According to PBEsol, the step running along the [0001] direction on the (10-10) facet of Co [P63/mmc, #194] (unreconstructed, terrace ending in a close pair of planes, one layer high, from the vicinal (4-1-30) surface with terraces 8.6 Å wide, lowest-energy edge termination in PBEsol, whose least coordinated atom is Co with 7 neighbours) (remark: such dipoles came out smaller than the few measured ones) has a step dipole moment per repeat unit (positive when it reduces the work function) of 0.196 D.
According to r2SCAN+rVV10, a free-standing (111) film of 5 cation layers cut from polar orthorhombic (Pca21) HfO2 (polar axis c, with 4 × (O added as a peroxide) on each face per 45 Å² cell) (remark: not checked against measurements; the relaxation didn't fully converge; without spin, though a triplet is lower in r2SCAN+rVV10) has a mean M–(μ_2-O) bond distance on the face with positive bound charge of 2.01 Å, a mean QTAIM charge of O with 2 nearest-neighbour cations at the polarisation's positive face of -1.06 e, a mean M–(μ_3-O) bond distance on the face with positive bound charge of 2.10 Å, a mean QTAIM charge of O with 3 nearest-neighbour cations at the polarisation's positive face of -1.27 e, a mean M–(μ_4-O) bond distance on the face with positive bound charge of 2.16 Å and a mean QTAIM charge of O with 4 nearest-neighbour cations at the polarisation's positive face of -1.34 e.